Computed values

[RPBE on rescaled rev-vdW-DF2 geometries] outward B diffusion at Ti5Si3(0001) (Si/Ti termination), from the preferred subsurface site in the top 2.15 Å to the preferred adsorption site, at 2.1 B atoms per nm² (remark: not checked against measurements): overall barrier (without zero-point energy) = 2.28 eV
[r2SCAN molecular dynamics] WSe2 (monolayer), one impact of a neutral 25 eV Ar atom, θi = 0° from the normal, aim point 0.1 Å off the center of the widest top-layer gap, impact parameter b = 1.81 Å (top Se) and 1.94 Å (top Se), T_slab = 0 K, depth = 0 at the topmost host atom, positive downward (remark: one trajectory, not a mean): depth of the projectile (at 38.2 fs) = -0.10 Å, depth of the projectile (at 81.4 fs) = 0.38 Å, depth of the projectile (at 114.5 fs) = -0.30 Å, depth of the projectile (at 135.7 fs) = -0.96 Å, depth of the projectile (at 165.3 fs) = -2.28 Å, depth of the projectile (at 178.7 fs) = -2.93 Å
[r2SCAN+rVV10] O-terminated TiN(111) (1 ML of O on the sites of the next N layer, with H on one third of the O atoms), C atom (in C2H5Zn; bonded to 3 H and C) of the adsorbed product of the step O-H* + ZnEt2 → O-ZnEt* + C2H6, 1.08 nm⁻² coverage (remark: an idealized termination; the product may have lower forms): shortest bond length C-H = 1.09 Å, longest bond length C-H = 1.10 Å, bond length C-C = 1.53 Å, height above the adsorbate-free surface's top heavy atom = 3.1 Å
[HSE] Ge vacancy near the SiO2/strained Si0.75Ge0.25(110) interface (in-plane lattice parameter of Si), interface 1, 2.8 Å into Si0.75Ge0.25, 4×Si coordination (remark: one site in one model; a metastable level; a nearby site is lower; a lower state of another sort isn't counted; this method missed its lab check): transition level above valence band of Si0.75Ge0.25 (-1/-2) = 0.82 eV, transition level below conduction band of Si0.75Ge0.25 (-1/-2) = 0.08 eV, transition level above valence band of amorphous SiO2 (-1/-2) = 4.64 eV, transition level below conduction band of amorphous SiO2 (-1/-2) = 2.84 eV
[B3LYP-D4/C-PCM] aqueous Si–N cleavage in a silicon nitride cluster model (ring SiF2NH(SiH2NH), site SiF2-NH, etchant HF), associative attack at 1 molar etchant, with 3 more water molecules included explicitly (remark: this method missed its lab check; ωB97M-V's Si-N barriers are far below those from measured etch rates): Gibbs energy rise at 25 °C (between the two points that set ωB97M-V's barrier) = 32.3 kJ/mol
[transition-state theory on rev-vdW-DF2//r2SCAN+rVV10] clean Si(001)-2×1, reaction SiHCl3(g) → SiCl3* + H* (dissociative adsorption) at facing atoms of two dimer rows (bare Si and bare Si), 2.36 nm² cell (remark: r2SCAN+rVV10 missed its lab check on barriers; a bare dimer is flat rather than buckled in some state; a spin crossing wasn't calculated): log10 of the rate of crossing the barrier in s⁻¹ (from the gas at 1 Torr, per free site, 400 °C) = -1.5, log10 of the rate of crossing the barrier in s⁻¹ (from the gas at 1 Torr, per free site, 600 °C) = -0.6, log10 of the rate of crossing the barrier in s⁻¹ (from the gas at 1 Torr, per free site, 800 °C) = 0.0, log10 of the rate of crossing the barrier in s⁻¹ (from the gas at 1 Torr, per free site, 1000 °C) = 0.4, log10 of the rate constant of crossing the barrier in s⁻¹ (from the adsorbed state, 400 °C) = 6.3, log10 of the rate constant of crossing the barrier in s⁻¹ (from the adsorbed state, 600 °C) = 7.8
[HSE] Si3N4/GaN (polar faces), Ga atom (bonded to 1 H at 1.81 Å and 4 N at 1.97 to 2.02 Å; bonded to the added H; 4.0 Å into the GaN from the interface at the N face (000-1) of GaN) at interstitial H (charge -1; 4.7 Å into the GaN from the interface at the N face (000-1) of GaN) in a stack (remark: one small model of the interface): intrinsic-atomic-orbital (IAO) charge of Ga (ground state) = 0.83 e
[r2SCAN ΔSCF on r2SCAN+rVV10 geometries] GaN(10-10), with one F on each top Ga and one H on each top N, Cl atom (in Cl4Hf; bonded to Hf; accepting an H bond from N; one of 3 alike) of reacted HfCl4 (turned into Cl4FHf (with F from the slab, on F and Ga)), 1.01 nm⁻² coverage (remark: its lab check passed, but had no case like this; other products may be lower): core-level Cl 2p3/2 binding energy (from the vacuum level of the adsorbate-free surface, calibrated to one measured line) = 204.26 eV
[RPBE on r2SCAN geometries] cubic platinum dialuminide (PtAl2) (Fm-3m, cubic), Ca substituting for Pt, chemical potentials bounded by the elemental phases or spontaneous vacancy formation, competing compounds not considered (remark: not checked against measurements): solution energy (Pt-rich, Ca from bulk Ca) = 3.71 eV, solution energy (Al-rich, Ca from bulk Ca) = 1.07 eV
[PBEsol on HSE06 geometries] a-Al2O3 on a-InGaZn4O7, In on Al's site (charge 0; 0.9 Å into the amorphous Al2O3 from the interface; nearest its centre are In at 0.0 Å, O at 2.0 Å and O at 2.0 Å) in a stack (remark: atoms' shifts narrowly missed their lab check; one small model of the interface): initial-state O 1s binding-energy shift caused by the defect (one atom 2.0 Å from the defect's centre, the 3rd highest in value of 3 sorts there) = -0.01 eV, initial-state O 1s binding-energy shift caused by the defect (one atom 2.0 Å from the defect's centre, the 2nd highest in value of 3 sorts there) = 0.05 eV, initial-state O 1s binding-energy shift caused by the defect (one atom 2.0 Å from the defect's centre, the highest in value of 3 sorts there) = 0.19 eV, initial-state O 1s binding-energy shift caused by the defect (one atom 2.1 Å from the defect's centre) = -0.13 eV, initial-state Zn 2p binding-energy shift caused by the defect (one atom 3.1 Å from the defect's centre) = -0.05 eV, initial-state Al 2p binding-energy shift caused by the defect (one atom 3.2 Å from the defect's centre, the 3rd highest in value of 3 sorts there) = -0.17 eV
[PBEsol on r2SCAN geometries] Ta4N5 (I4/m), Os on Ta's site (remark: not checked against measurements): solution energy (against bulk Os and bulk Ta) = 4.75 eV
[r²SCAN] α-quartz SiO2 (P3221), Hf on Si's site next to Zr on Si's site, in its lowest form at each charge (remark: the pair may not be bound; not checked against measurements): relaxation volume (charge 0) = 39.7 Å³, slope of the formation energy with tensile biaxial strain in the (001) plane (charge 0) = -175 meV/%, slope of the formation energy with tensile strain under uniaxial stress along [100] (charge 0, minimum over orientations) = -114 meV/%, slope of the formation energy with tensile strain under uniaxial stress along [100] (charge 0, maximum over orientations) = -40 meV/%